With HSE06 on r2SCAN geometries, we obtain for a Zn atom (with a share of the trapped electrons; neighbours O at 1.91, 1.94 and 2.07 Å; nearest metal In at 2.66 Å; 1.99 Å from the defect) at an O vacancy holding one H (charge -1; as H on metal; the missing O was bonded to 1 In and 3 Zn; nearest metals In at 1.6 Å, In at 1.8 Å, Zn at 2.0 Å, Zn at 3.6 Å and In at 3.9 Å) in a-InGaZnO$_{4}$ cooled at a rate of 270 × 10¹² K/s (remark: such values missed their lab check; a learned potential made the glass; metals trap two of the electrons, and in HSE06 such forms are almost never as stable as charge +1; includes a lasting rearrangement of the glass; the sign means little, as η is near 1) an electric quadrupole interaction constant C_Q(⁶⁷Zn) of -16.2 MHz and a η (EFG) of 0.95.